First-principles data

AlH2(hfac) adsorbed on Al/Cu-terminated η2-CuAl(001) (axes b < c < a), hfac: hexafluoroacetylacetonate by detailed balance with unit sticking on RPBE//rev-vdW-DF2 (remark: the same calculation in rev-vdW-DF2 missed its lab check on binding energies) → log10 of the desorption rate constant in s⁻¹ (200 °C) 2.4, log10 of the desorption rate constant in s⁻¹ (300 °C) 5.4, log10 of the desorption rate constant in s⁻¹ (400 °C) 7.4
NiI2 adsorbed on the (010) surface of NiSi with mixed Ni/Si termination (lattice parameters b < a < c) by detailed balance with unit sticking on rev-vdW-DF2 (remark: this method missed its lab check on binding energies) → log10 of the desorption rate constant in s⁻¹ (200 °C) -28.8, log10 of the desorption rate constant in s⁻¹ (300 °C) -20.7, log10 of the desorption rate constant in s⁻¹ (400 °C) -15.1
AlH2F surface species on a NiAl(100) slab with aluminum termination by detailed balance with unit sticking on rev-vdW-DF2 (remark: this method missed its lab check on binding energies) → log10 of the desorption rate constant in s⁻¹ (200 °C) -10.0, log10 of the desorption rate constant in s⁻¹ (300 °C) -5.3, log10 of the desorption rate constant in s⁻¹ (400 °C) -2.1
SiI4* on Si-terminated HfSi(210) (cell axes b < c < a) by detailed balance with unit sticking on rev-vdW-DF2 (remark: this method missed its lab check on binding energies; an adsorbate has partly split; a pose with a barely broken bond is lower; some starts fell apart, so it may be short-lived) → log10 of the desorption rate constant in s⁻¹ (200 °C) -19.9, log10 of the desorption rate constant in s⁻¹ (300 °C) -13.6, log10 of the desorption rate constant in s⁻¹ (400 °C) -9.3
Si-terminated Mo5Si3(110) slab with adsorbed cyclo[CH2CH2CH2CH2CH2] by detailed balance with unit sticking on rev-vdW-DF2 (remark: this method missed its lab check on binding energies) → log10 of the desorption rate constant in s⁻¹ (200 °C) 11.3, log10 of the desorption rate constant in s⁻¹ (300 °C) 12.0, log10 of the desorption rate constant in s⁻¹ (400 °C) 12.4
RuO2 on the Al/Ru-terminated (110) surface of RuAl by detailed balance with unit sticking on optB88-vdW//rev-vdW-DF2 (remark: the same calculation in rev-vdW-DF2 missed its lab check on binding energies) → log10 of the desorption rate constant in s⁻¹ (200 °C) -37.8, log10 of the desorption rate constant in s⁻¹ (300 °C) -28.0, log10 of the desorption rate constant in s⁻¹ (400 °C) -21.3
MoOI2 surface species on tetragonal MoSi2(110) with Mo and Si in the outermost layer by detailed balance with unit sticking on RPBE//rev-vdW-DF2 (remark: the same calculation in rev-vdW-DF2 missed its lab check on binding energies) → log10 of the desorption rate constant in s⁻¹ (200 °C) -14.6, log10 of the desorption rate constant in s⁻¹ (300 °C) -8.6, log10 of the desorption rate constant in s⁻¹ (400 °C) -4.4
CH3NCH2 surface species on a Ni2Al3(10-11) slab with aluminum termination by detailed balance with unit sticking on optB88-vdW//rev-vdW-DF2 (remark: the same calculation in rev-vdW-DF2 missed its lab check on binding energies) → log10 of the desorption rate constant in s⁻¹ (200 °C) -9.0, log10 of the desorption rate constant in s⁻¹ (300 °C) -4.3, log10 of the desorption rate constant in s⁻¹ (400 °C) -1.0
[CH3][N]1[SiH]2[N]([CH3])[C]12[CH3] adsorbed on Ni(111) by detailed balance with unit sticking on RPBE//rev-vdW-DF2 (remark: the same calculation in rev-vdW-DF2 missed its lab check on binding energies; some starts fell apart, so it may be short-lived) → log10 of the desorption rate constant in s⁻¹ (200 °C) -7.5, log10 of the desorption rate constant in s⁻¹ (300 °C) -3.1, log10 of the desorption rate constant in s⁻¹ (400 °C) 0.0
CH2CHCCH_ads on iridium (100) by detailed balance with unit sticking on optB88-vdW//rev-vdW-DF2 (remark: the same calculation in rev-vdW-DF2 missed its lab check on binding energies) → log10 of the desorption rate constant in s⁻¹ (200 °C) -25.7, log10 of the desorption rate constant in s⁻¹ (300 °C) -17.8, log10 of the desorption rate constant in s⁻¹ (400 °C) -12.3
MeCpH adsorbed on Rh(100), MeCpH: 1-methylcyclopentadiene by detailed balance with unit sticking on r²SCAN+rVV10//rev-vdW-DF2 (remark: the same calculation in rev-vdW-DF2 missed its lab check on binding energies) → log10 of the desorption rate constant in s⁻¹ (200 °C) -14.4, log10 of the desorption rate constant in s⁻¹ (300 °C) -8.6, log10 of the desorption rate constant in s⁻¹ (400 °C) -4.7
SiHF3/ZrSi2(021) (c < a < b setting, Si-terminated) by detailed balance with unit sticking on optB88-vdW//rev-vdW-DF2 (remark: the same calculation in rev-vdW-DF2 missed its lab check on binding energies) → log10 of the desorption rate constant in s⁻¹ (200 °C) 12.6, log10 of the desorption rate constant in s⁻¹ (300 °C) 13.0, log10 of the desorption rate constant in s⁻¹ (400 °C) 13.1
adsorbed Al(C2H5)I2 on the Al-terminated ZrAl3(110) slab in the D0₂₃ structure by detailed balance with unit sticking on optB88-vdW//rev-vdW-DF2 (remark: the same calculation in rev-vdW-DF2 missed its lab check on binding energies; some starts fell apart, so it may be short-lived) → log10 of the desorption rate constant in s⁻¹ (200 °C) -4.6, log10 of the desorption rate constant in s⁻¹ (300 °C) -0.7, log10 of the desorption rate constant in s⁻¹ (400 °C) 2.0
TiCl4 on the Si/Ti-terminated (0001) surface of Ti5Si3 by detailed balance with unit sticking on r²SCAN+rVV10//rev-vdW-DF2 (remark: the same calculation in rev-vdW-DF2 missed its lab check on binding energies; run without spin, with rev-vdW-DF2's change with spin added; the program warned about an electronic state) → log10 of the desorption rate constant in s⁻¹ (200 °C) -13.4, log10 of the desorption rate constant in s⁻¹ (300 °C) -8.1, log10 of the desorption rate constant in s⁻¹ (400 °C) -4.5